First-principles data

With r2SCAN meta-GGA, we obtain for Y2MnCo2 [Cmce] a net magnetic moment μ of 1.09 μ_B/atom.
With HSE06 hybrid DFT, we obtain for CuMg2InS4 [Pmn21] a net magnetic moment μ of 0.00 μ_B/atom.
Calculations on the Fe-Co compound Fe4Co5 [#139] with r2SCAN meta-GGA yield a net magnetic moment μ of 2.30 μ_B/atom.
Calculations on the Tb-Rh-Sn compound TbRhSn [#189] with r2SCAN meta-GGA (remark: 4f moments left out) yield a net magnetic moment μ of 0.00 μ_B/atom.
Calculations on Cd7Cu16GeSi8S32 [#8] with HSE06 hybrid DFT yield a net magnetic moment μ of 0.00 μ_B/atom.
Calculations on Na3SnSb3 (sodium tin antimonide) [#14] with r2SCAN+rVV10 yield a net magnetic moment μ of 0.00 μ_B/atom.
Calculations on K2NaAlAs2 (potassium sodium aluminum arsenide) [#72] with PBE0 yield a net magnetic moment μ of 0.00 μ_B/atom.
Calculations on K2Pb(SeO4)2 [R-3m] with r2SCAN+rVV10 yield a net magnetic moment μ of 0.00 μ_B/atom.